First-principles data

Task: estimate the SevenNet-0 (machine-learned potential) result for Lu2GeSiO7 (space group Pm, No. 6).
Answer: shear modulus (Hill average) 57.46 GPa, Young's modulus (Hill average) 145.8 GPa, Poisson's ratio (Hill average) 0.269, longitudinal speed of sound in a polycrystal 5.257 km/s, transverse speed of sound in a polycrystal 2.957 km/s and elastic Debye temperature 417.4 K

Q: What does MACE-MPA-0 (machine-learned potential) give for ordered Sc0.8In0.2N (space group R-3m, No. 166)?
A: The shear modulus (Hill average) is 127.4 GPa, the Young's modulus (Hill average) is 310.3 GPa, the elastic constant C11 is 391.4 GPa, the elastic constant C12 is 104.0 GPa, the elastic constant C13 is 82.13 GPa and the elastic constant C33 is 337.3 GPa.

Task: estimate the PBE result for Hg3ZnSSe3 (space group R3m, No. 160) (remark: doubtful).
Answer: shear modulus (Hill average) 15.77 GPa, Young's modulus (Hill average) 42.58 GPa, elastic constant C11 74.86 GPa, elastic constant C12 37.69 GPa, elastic constant C13 30.74 GPa and elastic constant C33 78.11 GPa

Q: What does PET-MAD-S 1.6 (machine-learned potential) give for PbGeSi4 (space group Imm2, No. 44)?
A: The shear modulus (Hill average) is 39.59 GPa and the Young's modulus (Hill average) is 99.74 GPa.

Q: What does PET-OMAD-S (machine-learned potential) give for Si9C (space group Cm, No. 8)?
A: The shear modulus (Hill average) is 59.49 GPa, the Young's modulus (Hill average) is 149.2 GPa, the Poisson's ratio (Hill average) is 0.254, the Vickers hardness (empirical estimate) is 8.983 GPa, the longitudinal speed of sound in a polycrystal is 8.509 km/s and the transverse speed of sound in a polycrystal is 4.885 km/s.

Task: estimate the PET-OMat-S (machine-learned potential) result for CaMg2Bi2 (space group P-3m1, No. 164) (at the lattice parameters of CaMg2Sb2).
Answer: shear modulus (Hill average) 22.10 GPa, Young's modulus (Hill average) 56.92 GPa, elastic constant C11 76.27 GPa, elastic constant C12 34.33 GPa, elastic constant C13 29.11 GPa and elastic constant C33 66.39 GPa

Task: estimate the PET-OMat-S (machine-learned potential) result for MoSiC2 (space group P63mc, No. 186).
Answer: shear modulus (Hill average) 74.60 GPa, Young's modulus (Hill average) 198.9 GPa, elastic constant C11 299.7 GPa, elastic constant C12 162.9 GPa, elastic constant C13 114.0 GPa and elastic constant C33 415.1 GPa

Task: estimate the PET-OMat-S+D3(BJ) (machine-learned potential) result for HfPtS4 (space group P2/m, No. 10).
Answer: shear modulus (Hill average) 25.66 GPa, Young's modulus (Hill average) 64.43 GPa and Poisson's ratio (Hill average) 0.256

Q: What does rVV10 give for AlB2N3 (space group P3m1, No. 156)?
A: The shear modulus (Hill average) is 63.57 GPa, the Young's modulus (Hill average) is 158.3 GPa, the elastic constant C11 is 558.4 GPa, the elastic constant C12 is 118.3 GPa, the elastic constant C13 is 9.35 GPa and the elastic constant C33 is 51.46 GPa.

Q: What does PET-OMat-S (machine-learned potential) give for CaHfAg2Sn4 (space group P4/mmm)?
A: The shear modulus (Hill average) is 19.94 GPa, the Young's modulus (Hill average) is 53.57 GPa, the elastic constant C11 is 80.23 GPa, the elastic constant C12 is 55.62 GPa, the elastic constant C13 is 39.84 GPa and the elastic constant C33 is 83.26 GPa.

Task: estimate the PET-OMat-S (machine-learned potential) result for PtTiSi2 (space group Pmn21).
Answer: shear modulus (Hill average) 51.54 GPa, Young's modulus (Hill average) 138.3 GPa, Poisson's ratio (Hill average) 0.342, longitudinal speed of sound in a polycrystal 5.188 km/s, transverse speed of sound in a polycrystal 2.542 km/s and elastic Debye temperature 340.4 K

Q: What does MACE-MPA-0 (machine-learned potential) give for CoPt2NiSi4 (space group Pm, No. 6)?
A: The shear modulus (Hill average) is 80.77 GPa, the Young's modulus (Hill average) is 211.4 GPa, the Poisson's ratio (Hill average) is 0.309, the longitudinal speed of sound in a polycrystal is 5.545 km/s, the transverse speed of sound in a polycrystal is 2.916 km/s and the elastic Debye temperature is 407.2 K.

Q: What does PET-MAD-S 1.6 (machine-learned potential) give for W3GeO8 (space group Pmmm, No. 47)?
A: The shear modulus (Hill average) is 142.0 GPa, the Young's modulus (Hill average) is 361.9 GPa, the Poisson's ratio (Hill average) is 0.275, the longitudinal speed of sound in a polycrystal is 6.848 km/s, the transverse speed of sound in a polycrystal is 3.818 km/s and the elastic Debye temperature is 574.6 K.

Q: What does EAM (force field) give for Fe3Pd (space group C2/m, No. 12)?
A: The shear modulus (Hill average) is 44.57 GPa, the Young's modulus (Hill average) is 121.2 GPa, the Poisson's ratio (Hill average) is 0.359, the longitudinal speed of sound in a polycrystal is 4.742 km/s, the transverse speed of sound in a polycrystal is 2.223 km/s and the elastic Debye temperature is 320.1 K.

Task: estimate the PET-MAD-S 1.6 (machine-learned potential) result for Hf3NbTi2C6 (space group C2/m, No. 12).
Answer: shear modulus (Hill average) 178.7 GPa, Young's modulus (Hill average) 427.1 GPa, Poisson's ratio (Hill average) 0.195, longitudinal speed of sound in a polycrystal 7.016 km/s, transverse speed of sound in a polycrystal 4.318 km/s and elastic Debye temperature 628.5 K

Q: What does SevenNet-0 (machine-learned potential) give for SnGeSi2O8 (space group Pm, No. 6)?
A: The shear modulus (Hill average) is 131.8 GPa and the Young's modulus (Hill average) is 335.2 GPa.

Q: What does MACE-MPA-0 (machine-learned potential) give for Ge7C (space group Amm2, No. 38)?
A: The shear modulus (Hill average) is 31.30 GPa, the Young's modulus (Hill average) is 81.86 GPa, the Poisson's ratio (Hill average) is 0.308, the Vickers hardness (empirical estimate) is 4.726 GPa, the longitudinal speed of sound in a polycrystal is 4.589 km/s and the transverse speed of sound in a polycrystal is 2.418 km/s.

Task: estimate the MACE-MPA-0 (machine-learned potential) result for RuCo2PtSi8 (space group P4/mmm, No. 123).
Answer: shear modulus (Hill average) 34.66 GPa, Young's modulus (Hill average) 97.19 GPa, elastic constant C11 217.1 GPa, elastic constant C12 119.9 GPa, elastic constant C13 153.9 GPa and elastic constant C33 199.2 GPa

Q: What does PET-OMat-S (machine-learned potential) give for In8N7As (space group Fmm2)?
A: The shear modulus (Hill average) is 46.77 GPa, the Young's modulus (Hill average) is 122.1 GPa, the Poisson's ratio (Hill average) is 0.305, the Vickers hardness (empirical estimate) is 7.062 GPa, the longitudinal speed of sound in a polycrystal is 5.059 km/s and the transverse speed of sound in a polycrystal is 2.680 km/s.

Task: estimate the PET-MAD-S 1.6 (machine-learned potential) result for WSe3 (space group P6/mmm, No. 191).
Answer: shear modulus (Hill average) 25.22 GPa, Young's modulus (Hill average) 67.62 GPa, elastic constant C11 138.0 GPa, elastic constant C12 41.56 GPa, elastic constant C13 24.31 GPa and elastic constant C33 180.6 GPa

Task: estimate the PET-OMat-S (machine-learned potential) result for ordered RuGe0.5Si0.5 (space group P4/mmm, No. 123).
Answer: shear modulus (Hill average) 96.47 GPa, Young's modulus (Hill average) 253.4 GPa, Poisson's ratio (Hill average) 0.313, longitudinal speed of sound in a polycrystal 6.128 km/s, transverse speed of sound in a polycrystal 3.195 km/s and elastic Debye temperature 449.2 K

Task: estimate the SevenNet-0 (machine-learned potential) result for Cu3In2AlO6 (space group C2/m).
Answer: shear modulus (Hill average) 36.55 GPa, Young's modulus (Hill average) 100.6 GPa, Poisson's ratio (Hill average) 0.376, longitudinal speed of sound in a polycrystal 5.630 km/s, transverse speed of sound in a polycrystal 2.507 km/s and elastic Debye temperature 358.9 K

Task: estimate the PET-OMat-S (machine-learned potential) result for Hf4Ir7Co (space group C2/m, No. 12).
Answer: shear modulus (Hill average) 91.86 GPa and Young's modulus (Hill average) 244.4 GPa

Q: What does PET-MAD-S 1.6 (machine-learned potential) give for Ni2NBr (space group P-4m2, No. 115) (remark: doubtful: it relaxed to a cell whose proportions differ from the given one's by over 8%)?
A: The shear modulus (Hill average) is 19.90 GPa, the Young's modulus (Hill average) is 55.58 GPa, the elastic constant C11 is 151.1 GPa, the elastic constant C12 is 32.18 GPa, the elastic constant C13 is 64.22 GPa and the elastic constant C33 is 203.2 GPa.